At the r²SCAN+rVV10 level, the band of the symmetric C-H stretch of CH3 bonded to O (3 modes per cell) at the reacting site after the step N-H* + Hf(OMe)4 → N-Hf(OMe)3* + MeOH on β-Si3N4(0001) functionalized with NH2 at 6.0/nm² and NH at 6.0/nm² (A_cell = 1.5 nm²) (remark: such values missed their lab check in r2SCAN+rVV10; the product may have lower forms) shows a harmonic vibrational frequency of the band's lowest mode of 2924 1/cm, a highest harmonic frequency in the band of 2932 1/cm, a harmonic wavenumber for polarization perpendicular to the surface of 2932 1/cm and a harmonic vibrational frequency (E ∥ surface) of 2924 1/cm.
According to r²SCAN+rVV10, the band of the rock of CH3 bonded to C (mixed with the C-C stretch of CH3 bonded to C; the highest in wavenumber of 4 such; 4 modes per cell) at the reacting site after the step Hf(NEtMe)4 → Hf(NEtMe)3* + NEtMe* on bare α-quartz SiO2(0001), closed by siloxane bridges (A_cell = 1.4 nm²) (remark: such values missed their lab check in r2SCAN+rVV10; the product may have lower forms) has a harmonic vibrational frequency of the band's lowest mode of 1067 1/cm and a highest harmonic frequency in the band of 1099 1/cm.